* HfTiSnO6 [P312]: HISS calculated smallest direct gap 4.943 eV